Simulation summary

Q: What does DFT-r2SCAN give for hexagonal magnesium iridium boride (MgIrB) [P-6m2]?
A: The mean atoms-in-molecules (AIM) charge on Mg is 1.64 e, the mean atoms-in-molecules (AIM) charge on Ir is -1.87 e and the mean atoms-in-molecules (AIM) charge on B is 0.23 e.

Q: What does DFT-r2SCAN give for tetragonal ytterbium magnesium silicide (Yb2MgSi2) [P4/mbm]?
A: The mean atoms-in-molecules (AIM) charge on Yb is 1.32 e, the mean atoms-in-molecules (AIM) charge on Mg is 1.05 e and the mean atoms-in-molecules (AIM) charge on Si is -1.84 e.

Task: estimate the r²SCAN+U result for orthorhombic bismuth copper nickel oxide (BiCuNiO4) [Imma].
Answer: mean atoms-in-molecules (AIM) charge on Bi 2.41 e, mean atoms-in-molecules (AIM) charge on Cu 0.83 e, mean atoms-in-molecules (AIM) charge on Ni 1.31 e and mean atoms-in-molecules (AIM) charge on O -1.14 e

Task: estimate the r²SCAN+U result for triclinic Mn3Cr2Nb(PO4)6 [P1].
Answer: mean atoms-in-molecules (AIM) charge on Mn 1.74 e, mean atoms-in-molecules (AIM) charge on Cr 2.00 e, mean atoms-in-molecules (AIM) charge on Nb 2.94 e, mean atoms-in-molecules (AIM) charge on P 3.88 e and mean atoms-in-molecules (AIM) charge on O -1.48 e